Simulation summary

According to r2SCAN, SnMoO$_4$ (#5) has a bulk elastic modulus of 10 GPa. At the r2SCAN level, Ca$_2$Al$_5$F$_{19}$ (#12) shows a net magnetization of 0.00 μB/atom. At the r2SCAN level, Mg$_3$Mn$_2$N$_4$ (#166) (remark: the magnetic order is undecided) shows a net magnetization of 0.65 μB/atom. At the HSE06 level, Bi3Sb5Te2Se7S3 (P21/m) shows a calculated direct gap E$_g$^dir of 0.71 eV. According to r2SCAN+rVV10, (AsF$_3$)(BF$_3$) (#14) has a calculated direct gap E$_g$^dir of 6.66 eV. At the r2SCAN+DMFT at 600 K level, La$_4$Mo$_6$O$_{19}$ (#197) (double counting: following, bands: r2scan, kelvin: 600) shows a minimum of the magnetic-ion character at the VBM and at the CBM (DMFT, 0 if gapless or if the gap is set by a wide band) of 0.00 %. According to r2SCAN, LiGaGeSiN$_4$(210) surface (#7) has a surface energy γ of 2.21 J/m2. At the r2SCAN+rVV10 level, Zr$_2$O$_3$(CO$_3$) (#14) shows a calculated direct gap E$_g$^dir of 4.92 eV. According to r2SCAN, MgZnMo2N4 (R3m) has a calculated band-gap energy of 0.18 eV. At the r2SCAN level, ScZrFe$_3$Ge(10-10) surface (#186) shows a surface energy γ of 2.06 J/m2. At the r2SCAN level, Sr$_4$MgPdSi$_2$(211) surface (#140) shows a surface energy γ of 0.56 J/m2. According to r2SCAN, Cr$_3$GeC(130) surface (#63) has a work function φ of 4.62 eV.